Computed values

| Compound | Symmetry | System | Theory | Electronic density of states at the Fermi level N(EF) [states/eV per atom] |
|---|---|---|---|---|
| HfSeTe | P3m1, #156 | atomically thin sheet, 1 layer | PBE | 0.235 |